orthorhombic BaZn2 (#74) was studied in hybrid DFT (HSE06), where its DOS near EF (about ±0.4 eV) equals 0.601 states/eV per atom, its G_Hill equals 7.33 GPa, its E_Hill equals 20.18 GPa, its Hill-averaged Poisson ratio equals 0.376, its longitudinal sound velocity vl (polycrystalline) equals 2.589 km s⁻¹ and its polycrystalline transverse sound velocity equals 1.155 km s⁻¹. orthorhombic TiRu6Si5 (#65) was studied in DFT (r2SCAN), where its cell length a equals 4.146 angstrom, its b-axis lattice constant equals 12.47 angstrom, its unit-cell edge length c equals 5.867 angstrom, its mass per unit volume equals 8.704 g/cm^3, its mean distance to the closest neighbouring atom equals 2.517 angstrom and its shortest center-to-vertex distance in the Ru coordination polyhedron equals 2.501 angstrom. Hg2MgSeTe2 (P3m1) (on the lattice of Hg2CdSeTe2) was studied in hybrid DFT (HSE06), where its computed band gap equals 0.5 eV. Within hybrid DFT (HSE06), cubic SrTiO3 (Pm-3m) (+4.5% shear strain between [001] and [110]) is found to have a computed band gap of 3.2 eV. As measured, unstrained SrTiO3 (Pm-3m) has a band gap of 3.2 eV (bulk). tetragonal ordered AuIn0.5Ga0.5Te2 (#121) was studied in DFT (r2SCAN), where its lowest zone-centre optic mode frequency (negative when imaginary) equals 12.27 cm⁻¹. monoclinic Ag4Zn2Sn2SOTe6 (#8) was studied in MACE-MPA-0 (machine-learned potential), where its lowest zone-centre optic mode frequency (negative when imaginary) equals 31.68 cm⁻¹. Within DFT (PBEsol), Fe6CoPt2Ru (P4mm) is found to have a magnetic moment of 1.7 Bohr magnetons per atom. orthorhombic ordered In0.25Al0.75P0.25As0.75 (#25) (-2.4% [001] uniaxial strain, lateral dimensions fixed) was studied in MACE-MPA-0+D3(BJ) (machine-learned potential), where its E_strained − E_unstrained equals 4.497 meV atom⁻¹ and its longitudinal stress in uniaxial tension (+) or compression (−) equals -2.602 GPa. rhombohedral Zr2Ta3Cr (#166) (+2.4% [1-100] uniaxial strain, lateral dimensions fixed) was studied in hybrid DFT (HSE06), where its computed band gap equals 0.0 eV. orthorhombic ordered Zr2ZnIn0.25Ga0.75 (#71) (under biaxial strain of -4.5% in the (010) plane) was studied in DFT (r2SCAN), where its computed band gap equals 0.0 eV. Within DFT-LDA, monoclinic ordered Hf0.5Ti0.5SSe (#10) is found to have a computed band gap of 0.0 eV. Within DFT (r2SCAN), LiCd2AlSe4 (I-4) is found to have an E_form of -1.0 eV per atom. monoclinic C3H9IGe (#11) was studied in DFT-LDA (remark: doubtful: it includes the strain energy of another functional's geometry), where its E_form equals -0.3 eV per atom. Within DFT (r2SCAN), Pb2V3O8 (C2/m) is found to have a volume of 13 Å³ per atom. orthorhombic Pt2NiAl3 (#72) was studied in DFT (r2SCAN), where its mass per unit volume equals 8.928 g/cm^3, its mean distance to the closest neighbouring atom equals 2.517 angstrom, its cell length a equals 5.774 angstrom, its b-axis lattice constant equals 11.49 angstrom and its unit-cell edge length c equals 5.939 angstrom. Within PET-OMAD-S (machine-learned potential), AlIn (Amm2) is found to have an energy relative to the ordered Pmma structure of 11.49 meV atom⁻¹.